{"compound": "orthorhombic SiS2(110) with a cubic Ag2O(100) overlayer", "method": "r2SCAN+rVV10", "W_sep [J/m2]": 0.51, "minimum atom–atom distance between film and substrate [Å]": 2.41, "interface dipole Δ [eV]": 1.26}
{"compound": "rhombohedral CuInO2(01-12) with a hexagonal CdS(10-10) overlayer", "method": "r2SCAN+rVV10 with HSE06 band edges", "valence band discontinuity ΔEv (positive if higher in CdS) [eV]": -0.71, "conduction band discontinuity ΔEc (positive if higher in CdS) [eV]": -0.20}
{"compound": "P63/mmc WB2(0001) on Fm-3m Cu(111)", "method": "r2SCAN+rVV10", "W_sep [J/m2]": 4.16, "minimum atom–atom distance between film and substrate [Å]": 2.52, "ΔΦ (WB2 relative to Cu) [eV]": 0.03}
{"compound": "perovskite NdGaO3(100) with an orthorhombic GeSe(001) overlayer", "method": "r2SCAN+rVV10", "W_sep [J/m2]": 0.74, "minimum atom–atom distance between film and substrate [Å]": 1.87, "interface dipole Δ [eV]": -0.12}
{"compound": "TaC/4H-SiC(000-1) interface", "method": "r2SCAN with HSE06 band edges", "remark": "this method failed its lab check", "φBn [eV]": 0.30, "φBp [eV]": 2.84}
{"compound": "cubic InP(110) with a tetragonal Na2HgO2(110) overlayer", "method": "r2SCAN+rVV10", "W_sep [J/m2]": 0.56, "minimum atom–atom distance between film and substrate [Å]": 2.20, "interface dipole Δ [eV]": -2.32}
{"compound": "Hf impurity on the Ga site at the Au(001)/β-Ga2O3(100) interface", "system": "2.83×10¹⁴ per cm²", "method": "r2SCAN", "remark": "a lone dopant may differ; an idealized interface; this method failed its lab check on Si and Ge", "segregation energy from bulk β-Ga2O3 [eV]": -1.26}
{"compound": "cubic Rb2PtCl6(111) with a hexagonal V2AlC(0001) overlayer", "method": "r2SCAN+rVV10", "minimum atom–atom distance between film and substrate [Å]": 2.39, "interface dipole Δ [eV]": -0.57}
{"compound": "InAs1−xPx (x = 0.875)/InxGa1−xAs (x = 0.875) heterojunction (substrate: InP(001))", "method": "HSE06 with spin–orbit coupling", "conduction band discontinuity ΔEc (positive if higher in In0.875Ga0.125As) [eV]": -0.402, "valence band discontinuity ΔEv (positive if higher in InAs0.125P0.875) [eV]": -0.463, "calculated energy gap of InAs0.125P0.875 [eV]": 1.234, "calculated energy gap of In0.875Ga0.125As [eV]": 0.369}
{"compound": "InxAl1−xN (x = 0.125)/InxGa1−xN (x = 0.125) heterojunction (substrate: GaN(0001))", "method": "HSE06 with spin–orbit coupling", "conduction band discontinuity ΔEc (positive if higher in In0.125Ga0.875N) [eV]": -0.995, "calculated energy gap of In0.125Al0.875N [eV]": 4.338, "calculated energy gap of In0.125Ga0.875N [eV]": 2.746}
{"compound": "Mo5Si3 on InGaAs2(001)", "method": "r2SCAN", "interfacial energy [J/m2]": 1.36}
{"compound": "P in place of Si at the interface of C54-TiSi2(311) on Si(111)", "system": "1.3×10¹⁴ per cm²", "method": "HSE06", "remark": "an idealized interface; the same calculation in r2SCAN failed its lab check", "electron Schottky barrier height shift, doped minus undoped [eV]": -0.06}